Simulation summary

With LDA, we obtain for a (100)-oriented PdNi3 surface (Pmmn) (4.1 Å slab) (remark: doubtful: it includes the strain energy of another functional's geometry) a γ_surf of 2.4 J m-2.
With r²SCAN, we obtain for a (100)-oriented La3Sc surface (Imm2) (3.6 Å slab) (remark: doubtful: it includes the strain energy of another functional's geometry) a γ_surf of 0.9 J m-2.
Calculations on a (11-20)-oriented Cd2SeTe surface (P3m1) (6.7 Å slab) with PET-OMat-S (machine-learned potential) yield a γ_surf of 0.2 J m-2.
With GGA-PBE, we obtain for the (010) surface of MoPt2-type VPt2 (Immm) (5.7 Å film) (remark: doubtful: it includes the strain energy of another functional's geometry) a γ_surf of 2.9 J m-2.